First-principles data

At the PBE level, an Ag₃In(100) slab in #139 (d_slab = 4.2 Å) (remark: doubtful: the k-mesh, or the interpolation on it, may be too coarse) shows a D(E) averaged from about 0.2 eV below to about 0.2 eV above E_F of 0.307 states/eV per atom. According to r2SCAN, a 2D form of BiSbSTe₂ has a computed E_gap of 0.99 eV. At the PBEsol level, NiCo₃B₂ in #65 shows a D(E) averaged from about 0.4 eV below to about 0.4 eV above E_F of 0.977 states/eV per atom, a spin polarisation in the vicinity of the Fermi level of -42.70 % and a highest spin magnetic moment among all atomic sites of 0.996 μ_B. At the PBE level, an InBP₂(11-20) slab in #160 (d_slab = 7.3 Å) (remark: doubtful: it includes the strain energy of another functional's geometry) shows a surface energy σ of 0.07 J/m^2. According to PBE+D3(BJ), the point defect Cl(Se) (next to 3 Mo) in ordered W₀.₅Mo₀.₅Se₂ in #187 (doped at 1 in 16, biaxially strained by -1.6% in the (0001) plane) (remark: doubtful) has a net μ_spin per cell of 0.147 μ_B and a highest spin magnetic moment among all atomic sites of 0.039 μ_B. According to PET-OMat-S+D3(BJ) (machine-learned potential), the point defect Vac(S)⁰ in ordered GaSe₀.₇₅S₀.₂₅ in #156 (vs. pure elements, 32 atoms/cell) has a ΔE_f of 3.24 eV. According to PET-OMat-S (machine-learned potential), GeSi₅ in #12 has an enthalpy of formation of 0.01 eV/atom. According to HSE06@PBE, the point defect Vac(O)⁰ in tetragonal ZrO₂ (24-atom host supercell) has a computed maximum bandgap in the neighbourhood of the Fermi energy of 3.760 eV and a computed HOMO-LUMO gap of 1.976 eV. In the lab, undoped ZrO2 (tetragonal, P42/nmc) shows a band gap of 5.8 eV. At the SevenNet-l3i5 (machine-learned potential) level, an Au₂Mn(001) slab in #139 (d_slab = 8.6 Å) shows a surface energy σ of 1.09 J/m^2. At the PBEsol level, a Mo₂WSi₆(001) slab in #21 (d_slab = 6.6 Å) shows a surface energy σ of 2.25 J/m^2. According to optB88-vdW, 1T-NbSe₂ has a D(E) averaged from about 0.4 eV below to about 0.4 eV above E_F of 0.566 states/eV per atom. According to r2SCAN, Ta3AlCN3 in Pmm2 has a D(E) averaged from about 0.4 eV below to about 0.4 eV above E_F of 0.270 states/eV per atom. According to PBE+D3(BJ), a sheet of MgH4ZnO4 in P2/m (2 layers) has a CBM depth below vacuum of 1.28 eV. According to MACE-MPA-0+D3(BJ) (machine-learned potential), ordered Si₀.₅Ge₀.₅O₂ in #173 has a cell volume per atom of 16.7 Å³/atom. According to LDA, a rutile TiO₂(001) slab in #136 (d_slab = 5.9 Å) (remark: doubtful: it includes the strain energy of another functional's geometry) has a surface energy σ of 1.41 J/m^2. Experimentally, TiO2 (rutile, P42/mnm) has a mean surface energy of 2.2 J/m² (calorimetry). According to PBEsol, ScYCaTe₂Se₂ in #10 has an enthalpy of formation of -1.62 eV/atom. According to PBE+D3(BJ), a sheet of Sc2Te3 in R-3m (3 layers) has a CBM depth below vacuum of 4.88 eV. According to PBE, the (100) surface of LaCuOS in P4/nmm (4.0 Å film) has an average nearest-neighbor distance ⟨d_NN⟩ of 2.291 angstrom, a geometric slab thickness excluding atomic radii of 2.715 angstrom and a minimum nearest-neighbour distance of 2.277 angstrom. At the PBE0 level, ordered Ga₀.₅Al₀.₅N in #156 (+2% biaxial strain in the (0001) plane) shows a computed maximum bandgap in the neighbourhood of the Fermi energy of 4.424 eV and a computed HOMO-LUMO gap of 4.424 eV. According to LDA, the (100) surface of anhydrite (CaSO4) in Cmcm (10.5 Å film) has a computed E_gap of 5.58 eV. According to PBEsol, ordered CdSe₀.₂Te₀.₈ in #160 has a unit cell dimension a of 4.543 angstrom and a lattice parameter c of 55.55 angstrom. At the LAK level, the point defect Ta(Zr) (next to 6 N) in Zr₂Hf₃C₂N₃ in #160 (x_Ta = 16.7%) shows a D(E) averaged from about 0.4 eV below to about 0.4 eV above E_F of 0.216 states/eV per atom. According to PBE, a thin film exposing the (110) face of AlAs (around 10 Å in thickness) has a computed E_gap of 0.82 eV. At the PBEsol level, a neutral Si vacancy (site 3 of 13) in GeSi13 in R3m (42-atom cell) shows a computed HOMO-LUMO gap of 0.000 eV.